DFT results

InGaZnO₄ in the amorphous state, Ga atom (with a share of the trapped electrons; neighbours O at 1.85, 1.88 and 1.94 Å; nearest metal In at 2.69 Å; 3.0 Å from the defect) at interstitial H (charge -1; as a hydroxyl; nearest metals Ga at 2.4 Å, Zn at 2.7 Å, In at 2.7 Å, Ga at 2.9 Å and Ga at 3.0 Å) | LAK on r2SCAN geometries (remark: such values missed their lab check; a learned potential made the glass; metals trap two of the electrons, and in HSE06 such forms are almost never as stable as charge +1; includes a lasting rearrangement of the glass) | quadrupole interaction constant C_Q of the ⁷¹Ga nucleus: 20.2 MHz | electric field gradient asymmetry parameter: 0.44
amorphous Ga2O3, Ga atom (bonded to 5 O; 3.93 Å from the defect) at an O vacancy holding one H (charge -1; as H on metal; the missing O was bonded to 3 Ga; nearest metals Ga at 1.8 Å, Ga at 1.9 Å, Ga at 2.4 Å, Ga at 3.3 Å and Ga at 3.6 Å) | r²SCAN (remark: such values missed their lab check; a learned potential made the glass; metals trap two of the electrons, and in HSE06 such forms are almost never as stable as charge +1) | quadrupole interaction constant C_Q of the ⁷¹Ga nucleus: -13.0 MHz | electric field gradient asymmetry parameter: 0.54
amorphous multicomponent oxide with In, Ga and Zn cations in a mole ratio of 1:1:2, Ga atom (bonded to 4 O; 3.50 Å from the defect) at interstitial H (charge -1; as H on metal; nearest metals Zn at 1.6 Å, Zn at 1.9 Å, Zn at 2.6 Å, Ga at 2.8 Å and Zn at 3.2 Å) | r²SCAN (remark: such values missed their lab check; a learned potential made the glass; usually not the lowest form at this charge) | quadrupole interaction constant C_Q of the ⁷¹Ga nucleus: -32.6 MHz | electric field gradient asymmetry parameter: 0.52
amorphous multicomponent oxide with In, Ga and Zn cations in a mole ratio of 1:2:1, Ga atom (bonded to 4 O at 1.81 to 1.90 Å), defect-free, quenched sample 2 | r2SCAN with semicore states (remark: such values missed their lab check; a learned potential made the glass) | quadrupole interaction constant C_Q of the ⁷¹Ga nucleus: 18.6 MHz
amorphous multicomponent oxide with In, Ga and Zn cations in a mole ratio of 4:2:3, Ga atom (bonded to 5 O at 1.84 to 2.08 Å), defect-free, quenched sample 1 | HSE06 on r2SCAN geometries (remark: such values missed their lab check; a learned potential made the glass; the sign means little, as η is near 1) | quadrupole interaction constant C_Q of the ⁷¹Ga nucleus: -19.6 MHz